ZnPdF6 [#148] | the Bethe-Salpeter equation for an X-ray absorption spectrum (on r²SCAN's bands) | σ_abs at the first F K-edge XAS peak (BSE) 1.90 Mb